We ran LC-ωPBE+SOC on orthorhombic InAlAsBi (P222_1, #17) and found that its volume per atom is 28.2 A^3/atom.
When orthorhombic ScAl2N3 (Cmc2_1, #36) is calculated with PET-OMAD-S+D3(BJ) (machine-learned potential), the volume per atom is 11.2 A^3/atom.
We ran PET-OMat-S (machine-learned potential) on tetragonal La6InAgZn4 (I4/mmm, #139) (under uniaxial strain of +2.4% in the [001] direction) and found that its volume per atom is 27.7 A^3/atom.
When orthorhombic YNi4Sn (Cmmm, #65) is calculated with AM05, the volume per atom is 14.8 A^3/atom.
We ran SG4 on BaSrZn2Sn2 (P-3m1) and found that its volume per atom is 28.7 A^3/atom.
When LaAgCuZn3 (Amm2) is calculated with DFT-r2SCAN, the volume per atom is 18.0 A^3/atom.
When orthorhombic In2Ga2AsSb3 (Pmm2, #25) ((100) in-plane biaxial strain of +1%) is calculated with DFT-PBEsol, the volume per atom is 30.3 A^3/atom.
When rhombohedral ZrOHI (R-3m, #166) (under an applied pressure of 8 GPa) is calculated with r2SCAN+D3(BJ)-ATM, the volume per atom is 14.4 A^3/atom.